DFT results

monoclinic gallium oxide, substitutional Re impurity at the Ga site, Ga site surrounded by 6 O atoms averaging 2.00 Å away, m_tot(q = +3) = 1 μB, m_tot(q = +2) = 2 μB / DD-r²SCAN (remark: the carrier changes its orbital on the way; the host also self-traps holes; such barriers missed their lab check, and real ones can be far lower) / classical capture barrier from the configuration-coordinate curves (hole capture at charge +2) 0.07 eV / Marcus capture barrier (hole capture at charge +2) 0.05 eV